Calculated properties

With ωB97M-V/SMD//B3LYP-D4, we obtain for the oxidative attack of H<sub>2</sub>O<sub>2</sub> on the Ge–S bond of the GeH<sub>2</sub>(OH)–SGeH<sub>3</sub> cluster model of GeS<sub>2</sub> in water (3 further explicit waters, etchant at 1 mol/L, multistep oxidation) (remark: this method missed its lab check; probably too high, as this functional overestimates saddles with a long O-O bond) an electronic energy of the first transition state relative to the separated reactants (S-O forms and O-O breaks) of 106.7 kJ/mol.
Calculations on Si cluster model Si(SiH<sub>3</sub>)<sub>2</sub>F-H undergoing Si-H oxidation by aqueous ClO⁻ (3 further explicit waters, etchant at 1 mol/L, multistep oxidation) with ωB97M-V/SMD//B3LYP-D4 (remark: this method missed its lab check; no saddle was found, so a constrained structure stands in for it) yield an electronic energy of the first saddle point (Si–O bond formation) measured from the separated reactants of -24.4 kJ mol⁻¹.
With ωB97M-V/SMD//B3LYP-D4, we obtain for the Si-C bond of SiF<sub>3</sub>-CH<sub>2</sub>Cl cleaved by water in aqueous solution (a cluster model of an as-made or plasma-treated low-k film) (3 further explicit waters, in pure water, associative path) (remark: this method missed its lab check; no saddle was found, so a constrained structure stands in for it) an electronic energy of the first saddle point (Si–O bond formation) measured from the separated reactants of -18.7 kJ mol⁻¹.